Zn2Ni3Fe3C2 (No. 69)
functional: GGA-PBEsol
V/N: 10 Å³/atom

Fr6Se2IBr (P-6m2), +2% biaxial strain in the (0001) plane
functional: r²SCAN
V/N: 61 Å³/atom

Al2TiInSb4 (No. 82)
functional: HISS
V/N: 31 Å³/atom

VCuAgSO3 (No. 1)
functional: HSE
V/N: 16 Å³/atom